DFT results

Within Boltzmann equation in the hybrid HSE06, AlSbTeZn (space group #160) is found to have a κ_C/(κ_P + κ_C) at 300 K (phonon BTE, HSE06) of 0.26 %, a lattice thermal conductivity anisotropy κ_max/κ_min at 300 K (HSE06) of 1.13, a HSE06 lattice thermal conductivity along the least conductive direction at 300 K of 14.23 W/mK, an average frequency-normalised phonon broadening at 300 K at the HSE06 level of 0.6 % and a direction-averaged lattice thermal conductivity κ_lat at 300 K from the HSE06 phonon BTE of 15.44 W/mK.
CNb₃ (space group #59) was studied in r²SCAN, where its spin polarization of the current (negative for minority spin) equals 0.00 %, its minimum plasma frequency over all directions equals 3.63 eV, its maximum plasma frequency over all directions equals 4.14 eV, its electron mean free path–resistivity product λρ_0 equals 15.3 10⁻¹⁶ Ω m², its minimum ρλ over the transport axes equals 13.5 10⁻¹⁶ Ω m² and its ρ × λ (worst-case axis) equals 16.6 10⁻¹⁶ Ω m².
Within AMSET without the carriers' screening of phonons (r²SCAN's bands fitted to HSE06's, with spin-orbit coupling), CsI₂In (space group #14) is found to have an AMSET electron drift mobility at T = 600 K of 2 cm² V⁻¹ s⁻¹, an AMSET power factor at 600 K and optimal electron doping of 1.5 μW/(cm K²), a thermoelectric power from AMSET for 10¹⁹ electrons/cm³ at 600 K of -371 uV/K, a peak n-type ZT at 600 K with an assumed lattice thermal conductivity of 0.08, a second-best-axis μ_n at 600 K computed with AMSET of 3 cm² V⁻¹ s⁻¹ and a polar optical phonon scattering rate of electrons in the pure crystal at 600 K of 794.4 per ps.
Within r²SCAN, NZr₃ (space group #182) (spin-orbit: if heavy) is found to have a 300 K resistivity of 8-nm-wide square nanowires from r2SCAN, corrected for spin-orbit interaction where applicable of 69.7 uOhm cm.
Within r²SCAN+U, with HSE06's ε∞, Bi₂FeGaO₆ (space group #1) is found to have an ω_max(Γ) with LO–TO splitting of 706 cm⁻¹.
Ni5Rh4 (space group I4/mmm) was studied in LDA, where its shear modulus G equals 121 GPa and its Young's modulus (Y) equals 315 GPa.
A (202̄5) slab of As₅Fe₁₂ (space group #155) was studied in r²SCAN+rVV10, where its surface energy γ equals 1.52 J/m^2.
Within HSE, GdKS₂ (space group #166) (temperature: 300) (remark: without scattering by spins) is found to have a largest principal value of the lattice thermal conductivity tensor at 300 K (HSE06, phonon BTE) of 4.85 W/mK, an average isotopically pure lattice thermal conductivity at 300 K (BTE, HSE06) of 3.97 W/mK, a κ_lat (a axis, 300 K, HSE06 BTE) of 4.85 W/mK, a κ_L along b at 300 K (BTE, HSE06) of 4.85 W/mK and a HSE06 κ_ph(300 K) along the crystallographic c axis from the Peierls–Boltzmann equation of 2.06 W/mK.
LiO₃Sc₂ (space group #71) was studied in r²SCAN, where its net magnetic moment μ equals 0.00 μB/atom.
Within r²SCAN, TbV4Fe8 (space group I4/mmm) is found to have a formation energy of -0.04 eV/atom.
InPd₂Y (space group #225) was studied in r²SCAN, where its crystal density equals 8.95 g/cm^3, its energy relative to competing phases equals 7 meV atom⁻¹ and its total density of states (TDOS) at E_F equals 0.48 per eV per atom.
Within r²SCAN, a (411) slab of CaPd₈ (space group #139) is found to have a workfunction of 4.30 eV.